Computed values

When a neutral Ge vacancy (site 1 of 5) in Zr4AlGe7 (C2) (48-atom cell) is calculated with r2SCAN meta-GGA, the density of states N(E) averaged over approximately E_F ± 0.4 eV is 0.281 states/eV per atom.

We ran HSE06 hybrid DFT on CaOF (C2/m) and found that its a-axis lattice constant is 6.430 angstrom, its length of lattice vector b is 3.926 angstrom and its c lattice constant is 6.331 angstrom.

We ran r2SCAN meta-GGA on the (110) surface of Ti-Ru-Co-Al compound TiRuCoAl (F-43m) (4.2 Å film) (remark: doubtful: the k-mesh, or the interpolation on it, may be too coarse) and found that its density of states N(E) averaged over approximately E_F ± 0.2 eV is 0.695 states/eV per atom.

We ran r2SCAN meta-GGA on a neutral In-on-Sc antisite (site 4 of 4) in YSc4InN6 (P3m1) (36-atom cell) and found that its calculated largest E_g near the Fermi energy is 1.068 eV and its calculated HOMO-LUMO energy gap ΔE_HL is 1.068 eV.

When Li2RaGeTe2Se2 (Fmm2) is calculated with LAK (remark: doubtful: it includes the strain energy of another functional's geometry), the ΔE_f is -1.08 eV/atom.

We ran DFT (PBEsol) on Ti5Pt4Pd (P4/mmm) and found that its calculated band gap E_g is 0.00 eV.

When a neutral C vacancy (site 2 of 3) in Ta5NbC6 (tantalum niobium carbide) (P-3m1) (48-atom cell, from the pure elements) is calculated with SevenNet-0 (machine-learned potential), the formation energy is 0.61 eV.

We ran r2SCAN meta-GGA on AgCuHgGeSe4 (I-4) and found that its a-axis lattice constant is 5.918 angstrom and its c lattice constant is 11.34 angstrom.

When Cs2YbBr3Cl (Immm) is calculated with r2SCAN meta-GGA, the theoretical density is 4.370 g/cm^3, the avg. NN distance r_NN is 3.017 angstrom, the a-axis lattice constant is 5.333 angstrom, the length of lattice vector b is 5.611 angstrom, the c lattice constant is 18.13 angstrom and the nearest-neighbor distance averaged over Cl atoms is 2.667 angstrom.

When the (010) surface of Pd-In compound PdIn2 (Fddd) (12.3 Å film) is calculated with HSE06 hybrid DFT (remark: doubtful: it includes the strain energy of another functional's geometry), the surface energy is 0.79 J/m².

We ran PET-OMAD-S (machine-learned potential) on PtPdSi (platinum palladium silicide) (Amm2) (remark: without LO-TO splitting) and found that its highest-frequency Γ mode without LO–TO splitting is 384 cm^-1.

When Lu substituting for U in UFeC2 (P4/nmm) (1 in 8) is calculated with v2-sregTM, the density of states N(E) averaged over approximately E_F ± 0.4 eV is 1.000 states/eV per atom.

When the In-Ga-Sn compound In3Ga2Sn2 (C2/m) is calculated with r2SCAN meta-GGA (remark: doubtful: it includes the strain energy of another functional's geometry), the ΔE_f is 0.11 eV/atom.

When V3S4 (vanadium sulfide) (P6_3/m) is calculated with DFT (PBEsol), the ΔE_f is -1.14 eV/atom.

We ran r2SCAN meta-GGA on the neutral H interstitial in Pd-Au compound PdAu (C2/m) (36-atom cell) (remark: doubtful: the average over energy may be far from the value at the Fermi level itself, and can even change the other way) and found that its density of states N(E) averaged over approximately E_F ± 0.4 eV is 0.741 states/eV per atom.

We ran r2SCAN meta-GGA on Si on the C site (next to 6 Hf) in Hf2Nb2WC5 (hafnium niobium tungsten carbide) (R3m) (1 in 20) (remark: doubtful) and found that its energy of substitution is 4.08 eV.